DFT results

Crystal  Space group  Functional  Result  observed
Fe5Si2B  I4/mcm  r²SCAN  V/N 10.5 A^3/atom  -
Ca12(SO)(O2)5F12  P1, triclinic  r²SCAN  density ρ 3.13 g/cm³; energy relative to the most stable decomposition products 268 meV atom⁻¹; cohesive energy per atom 5.09 eV atom⁻¹  -
SnS (tin monosulfide)  P2_1/m, monoclinic  r2SCAN+rVV10  density ρ 5.17 g/cm³; cohesive energy per atom 3.78 eV atom⁻¹  SnS (Pnma): cohesive energy 3.53 eV per atom (heats of formation); SnS (orthorhombic, Pnma): density 5.08 g/cm³
RaGaAlSe4  P4/nbm, tetragonal  r2SCAN+rVV10, without spin-orbit coupling, averaged at 300 K, over all directions  average hole effective mass 1.08 m_e  -